formula  space group  system  functional  result
GaGeO$_3$  P-31m  point defect Al$_{\mathrm{Ga}}$, 1 in 6  DD-RSH-CAM  calculated widest gap near the Fermi level 5.489 eV; calculated gap between filled and empty levels 5.489 eV
ordered Sr$_{0.5}$Ca$_{0.5}$HfO$_3$  Imm2  -  r²SCAN+rVV10  calculated widest gap near the Fermi level 4.690 eV; calculated gap between filled and empty levels 4.690 eV
LiLa2ReO6  P21/c  -  HSEsol  calculated widest gap near the Fermi level 1.715 eV; calculated gap between filled and empty levels 1.317 eV; largest spin moment on one atom 1.058 μB
Y3Sc4InN8  Cm  neutral Sc-on-Y antisite (site 1 of 3), 32-atom cell  HSE06  calculated widest gap near the Fermi level 1.480 eV; calculated gap between filled and empty levels 1.480 eV